First-principles data

With DFT-PBE, we obtain for a neutral Al interstitial in Ga5AlN6 in Cm (24-atom cell) a calculated widest gap near the Fermi level of 1.085 eV and a calculated gap between filled and empty levels of 0.000 eV.